Calculated properties

According to DFT (PBE), the (0001) surface of corundum-type Ti2O3 (space group R-3c) (9.3 Å film) has a D(E) averaged from about 0.2 eV below to about 0.2 eV above EF of 1.018 states/eV per atom.
At the r2SCAN+D4 level, the In(Au)⁰ defect in RbAu4In2 (space group #140) (28-site supercell) shows a D(E) averaged from about 0.4 eV below to about 0.4 eV above EF of 0.343 states/eV per atom.
At the PBE0@PBE level, ordered Sr0.5Ca0.5H2 (space group #31) shows a computed band-gap energy of 4.74 eV.
According to DFT (PBE), germanium has a B0 of 60 GPa. When it is measured, the bulk modulus is 75 GPa (diamond, single crystal, adiabatic).